Simulation summary

Mo₂BeO₄ in No. 46 was studied in r2SCAN+U, where its average volume per atom equals 10 Å³ per atom.
Within r2SCAN+rVV10, Mn₂HfK₄As₄ in No. 121 is found to have an average volume per atom of 28 Å³ per atom.